First-principles data

ScNi3 (Cmcm, #63) by r²SCAN → mean atomic volume 12.8 Å³ per atom